Computed values

formula & space group & system & theory & remark & result \\
\hline
Ag$_2$CaO$_4$ & I4$_1$/a, #88 & - & WC & - & computed direct band gap 1.036 eV \\
ordered WTiSi$_{1.5}$Ge$_{0.5}$ & Pm, #6 & - & DFT-PBEsol & - & lowest zone-center optical phonon frequency (negative if imaginary) 74.33 cm-1; EPC constant λ 0.338; electron mean free path λ (300 K) 7.893 nm \\
ordered Mg$_{0.25}$Cd$_{0.75}$Te$_{0.75}$Se$_{0.25}$ & R3m, #160 & - & DFT (r2SCAN) & - & lowest zone-center optical phonon frequency (negative if imaginary) 37.22 cm-1; relative permittivity ε$_r$ (electronic contribution, averaged over directions) 6.525; orientationally averaged refractive index in the long-wavelength limit 2.554 \\
ZnSc$_2$ & I4/mmm, #139 & - & DFT-PBEsol & - & bulk modulus 70 GPa \\
ordered Rb$_{0.5}$Na$_{0.5}$ZnSb & P$\bar{3}$m1, #164 & on the lattice of RbNaZn2As2 & PBE0 & - & computed direct band gap 1.876 eV \\
ZrGd$_3$O & P$\bar{4}$m2, #115 & - & hybrid DFT (HSE06) & - & computed E$_g$ 0.00 eV \\
CoFe$_2$Si & F$\bar{4}$3m, #216 & on the lattice of Fe2CoGe & DFT-PBEsol & without LO-TO splitting & highest-frequency Γ mode without LO–TO splitting 305 cm-1 \\
TiPt2SSe5 & P3m1 & - & rVV10 & - & elastic modulus C$_{33}$ 38.53 GPa; elastic modulus C$_{44}$ 19.30 GPa; Voigt-Reuss-Hill Poisson ratio ν$_{VRH}$ 0.260 \\